crystal & space group & case & functional & remark & result \\
\hline
TaSnS2Se2 & Pm & sheet, 2 layers & LDA & - & electronic DOS in a window of about ±0.2 eV centered on the Fermi energy 0.410 states/eV per atom \\
Hf2S(10-10) surface & P6_3/mmc & slab thickness = 8.7 Å & PBEsol & - & electronic DOS in a window of about ±0.2 eV centered on the Fermi energy 0.880 states/eV per atom \\
ordered Ge0.25Si0.75(100) surface & C2 & H-terminated 13.5 Å slab & PBEsol & doubtful & electronic DOS in a window of about ±0.2 eV centered on the Fermi energy 0.036 states/eV per atom \\
RuGeO4 & Cmmm & (010) surface, 12.7 Å film & PBEsol & - & electronic DOS in a window of about ±0.2 eV centered on the Fermi energy 0.528 states/eV per atom \\
La2Sb & I4/mmm & - & PBE & - & electronic DOS in a window of about ±0.2 eV centered on the Fermi energy 1.358 states/eV per atom \\
B2FeNi(010) surface & Amm2 & slab thickness = 5.7 Å & PBEsol & - & electronic DOS in a window of about ±0.2 eV centered on the Fermi energy 0.529 states/eV per atom; spin polarization around the Fermi energy -25.70 %; largest single-site spin moment (m_max) 1.760 Bohr magnetons \\
CoGePtSi(100) surface & P2_1 & slab thickness = 4.8 Å & PBE & - & electronic DOS in a window of about ±0.2 eV centered on the Fermi energy 0.872 states/eV per atom \\
NiSi & - & (001)-oriented film, thickness ~8 Å, Ge replacing the outermost Si atoms & PBE & - & electronic DOS in a window of about ±0.2 eV centered on the Fermi energy 0.381 states/eV per atom \\
Ru2TaTi & P4/mmm & - & LDA & - & electronic DOS in a window of about ±0.2 eV centered on the Fermi energy 0.845 states/eV per atom; ⟨vF⟩ 2.951 10⁵ m/s \\
O4TiV(010) surface & Cmmm & slab thickness = 13.2 Å & vdW-DF2 & - & electronic DOS in a window of about ±0.2 eV centered on the Fermi energy 0.358 states/eV per atom; spin polarization around the Fermi energy 100 %; largest single-site spin moment (m_max) 1.069 Bohr magnetons \\
Fe5Ni4Pt(110) surface & Pmmm & slab thickness = 8.4 Å & PBE & - & electronic DOS in a window of about ±0.2 eV centered on the Fermi energy 0.893 states/eV per atom; spin polarization around the Fermi energy -63.09 %; largest single-site spin moment (m_max) 2.955 Bohr magnetons \\
RuB2-type B2Os(100) surface & - & slab thickness = 7.2 Å & r²SCAN & - & electronic DOS in a window of about ±0.2 eV centered on the Fermi energy 0.262 states/eV per atom \\
Co2Fe3Ni(100) surface & Cmmm & slab thickness = 3.8 Å & PBEsol & - & electronic DOS in a window of about ±0.2 eV centered on the Fermi energy 0.894 states/eV per atom; spin polarization around the Fermi energy -64.48 %; largest single-site spin moment (m_max) 2.878 Bohr magnetons \\
Al7Ni(11-20) surface & P-6m2 & slab thickness = 7.1 Å & PBEsol & doubtful & electronic DOS in a window of about ±0.2 eV centered on the Fermi energy 0.540 states/eV per atom \\
AlRu & - & (110)-oriented film, thickness ~11 Å, Ta replacing the outermost Al atoms & PBE & doubtful & electronic DOS in a window of about ±0.2 eV centered on the Fermi energy 0.705 states/eV per atom \\
LiIr & P-6m2 & (11-20) surface, 6.6 Å film & PBEsol & - & electronic DOS in a window of about ±0.2 eV centered on the Fermi energy 0.976 states/eV per atom \\
MoTaZr(010) surface & Cmmm & slab thickness = 13.9 Å & PBE & - & electronic DOS in a window of about ±0.2 eV centered on the Fermi energy 1.298 states/eV per atom \\
Ge3PbSi2Sn6(100) surface & C2 & slab thickness = 6.6 Å & RPBE & - & electronic DOS in a window of about ±0.2 eV centered on the Fermi energy 0.405 states/eV per atom \\
FeS & P4/nmm & nanosheet, 1 monolayer & PBE+D3(BJ) & - & electronic DOS in a window of about ±0.2 eV centered on the Fermi energy 0.497 states/eV per atom \\
CTa2 & - & (10-10)-oriented film, thickness ≈ 8 Å & PBEsol & - & electronic DOS in a window of about ±0.2 eV centered on the Fermi energy 0.860 states/eV per atom \\
1T-PdTe2 & - & - & PBE & - & electronic DOS in a window of about ±0.2 eV centered on the Fermi energy 0.492 states/eV per atom \\
hexagonal NiSe(10-10) surface & - & slab thickness = 9.5 Å & r²SCAN & - & electronic DOS in a window of about ±0.2 eV centered on the Fermi energy 0.628 states/eV per atom \\
NbW2Mo3 & Cmm2 & (010) surface, 6.8 Å film & PBE & - & electronic DOS in a window of about ±0.2 eV centered on the Fermi energy 0.908 states/eV per atom \\
C3HfTa2(10-10) surface & P-3m1 & slab thickness = 8.3 Å & r²SCAN & - & electronic DOS in a window of about ±0.2 eV centered on the Fermi energy 0.305 states/eV per atom \\
HfTi3 & P4/mmm & (110) surface, 6.4 Å film & PBE & - & electronic DOS in a window of about ±0.2 eV centered on the Fermi energy 2.160 states/eV per atom \\
Cu5Al & P2/m & (001) surface, 6.3 Å film & PBE & - & electronic DOS in a window of about ±0.2 eV centered on the Fermi energy 0.339 states/eV per atom \\
rock-salt InN(001) surface & Fm-3m & slab thickness = 9.3 Å & PBE & doubtful & electronic DOS in a window of about ±0.2 eV centered on the Fermi energy 0.055 states/eV per atom \\
Sb2POCl & P4/nmm & - & PBEsol & - & electronic DOS in a window of about ±0.2 eV centered on the Fermi energy 0.184 states/eV per atom \\
NbPdY(110) surface & I4mm & slab thickness = 6.8 Å & PBE & - & electronic DOS in a window of about ±0.2 eV centered on the Fermi energy 0.934 states/eV per atom \\
Pd4Se & P-421c & - & LDA & - & electronic DOS in a window of about ±0.2 eV centered on the Fermi energy 0.458 states/eV per atom \\
CoFe(110) surface & Pm-3m & slab thickness = 3.9 Å & PBEsol & doubtful: the cells may differ in a second way, such as a distortion that only some of them made, so their differences needn't come from the stated change & electronic DOS in a window of about ±0.2 eV centered on the Fermi energy 3.183 states/eV per atom \\
aurostibite (AuSb2) & - & (001) surface, slab thickness = 13.6 Å & r2SCAN+D4 & - & electronic DOS in a window of about ±0.2 eV centered on the Fermi energy 0.359 states/eV per atom \\